compound & symmetry & theory & result \\
\hline
B$_{3}$Ba$_{2}$BrS$_{6}$ & R32 & HSE06 & electronic permittivity 3.44; lowest optical vibration at Γ 34 cm⁻¹; highest vibration at Γ, with the longitudinal shift 971 cm⁻¹ \\
H$_{3}$IrY & Pm$\bar{3}$m & PBEsol & energy of formation -0.55 eV per atom \\
CsSeTl & P3m1 & HSE06 & theoretical least direct gap 2.18 eV \\
VH2BO5 & P1 & r2SCAN & density 2.55 g/cm³; cohesive energy 5.29 eV/atom \\
NPdTi$_{3}$ & I4/mcm & r2SCAN+rVV10 & density 6.46 g/cm³; energy above competing phases -21 meV/atom; cohesive energy 5.95 eV/atom; states at Fermi level 0.51 per eV per atom \\
TcW$_{4}$ & I4/m & r2SCAN & density 17.74 g/cm³; energy above competing phases 29 meV/atom; cohesive energy 7.60 eV/atom; states at Fermi level 0.66 per eV per atom \\
Cs11Lu5W12O49 & R3m & r2SCAN & density 5.68 g/cm³; energy above competing phases 54 meV/atom; cohesive energy 6.03 eV/atom \\
orthorhombic zinc germanium dinitride & - & r2SCAN with independent particles and HSE06's gap, at 589 nm & birefringence at 589 nm, if that lies below the direct gap 0.023; refractive index at 589 nm, if that lies below the direct gap 2.31 \\
ordered Ba$_{0.5}$Sr$_{0.5}$Bi$_{3}$ & Fm$\bar{3}$m & r2SCAN+rVV10 & width of the hyperbolic range of photon energy 0.00 eV; chroma C* 4; lightness L* 89; redness a* 1; yellowness b* 4; least plasma energy over polarisations 6.40 eV \\
Ag$_{2}$Sr & Fd$\bar{3}$m & r2SCAN & energy of formation -0.19 eV per atom \\
NiH (nickel monohydride) & P6$_{3}$mc & r2SCAN & density 7.25 g/cm³; energy above competing phases 26 meV/atom; cohesive energy 3.48 eV/atom; states at Fermi level 0.36 per eV per atom \\
BiLaMn$_{2}$O$_{6}$ & R3 & r2SCAN & mean electron mass 1.04 electron masses \\